Within r2SCAN with HSE06 band edges, Ta on top of BP(110) (remark: this method failed a lab check: a barrier's change between two contacts on one III–V crystal; this method failed a lab check: a barrier's change between two nitrides or other such compounds on Si or Ge) is found to have an Ec − EF at the interface of 0.986 eV and an EF − Ev at the interface of 0.961 eV.